Q: What does Boltzmann transport at a constant relaxation time (r2SCAN's bands fitted to HSE06's, with spin-orbit coupling) give for ordered Cd0.8Zn0.2Te (No. 160)?
A: The peak thermoelectric power factor (PF) for electrons at 600 K with a constant relaxation time of 10 fs is 3.4 μW/(cm K²), the maximum n-type power factor along the best axis at 600 K (τ = 10 fs) is 3.8 μW/(cm K²), the (S²σ)_max for hole doping (CRTA, τ = 10 fs, T = 600 K) is 12.6 μW/(cm K²), the maximum p-type power factor along the best axis at 600 K (τ = 10 fs) is 14.1 μW/(cm K²), the conductivity mass for p-type doping of 10²¹ cm⁻³ at 600 K is 0.85 m_0 and the p-type Seebeck coefficient S (CRTA, p = 10²¹ cm⁻³, T = 600 K) is 57.2 μV/K.

Q: What does Boltzmann transport at a constant relaxation time (r2SCAN's bands fitted to HSE06's, with spin-orbit coupling) give for Au2InGaO4 (No. 164) (temperature: 600, bands: hse06, doping: 21)?
A: The peak thermoelectric power factor (PF) for electrons at 600 K with a constant relaxation time of 10 fs is 7.7 μW/(cm K²), the maximum n-type power factor along the best axis at 600 K (τ = 10 fs) is 9.0 μW/(cm K²), the best-to-worst-axis S²σ ratio at 600 K, at the electron concentration that maximises the best-axis S²σ is 1.3, the p-type Seebeck coefficient S (CRTA, p = 10²¹ cm⁻³, T = 600 K) is 161 μV/K, the conductivity mass for p-type doping of 10²¹ cm⁻³ at 600 K is 0.81 m_0 and the N_v*K* (p = 10²¹ cm⁻³, T = 600 K) is 8.6.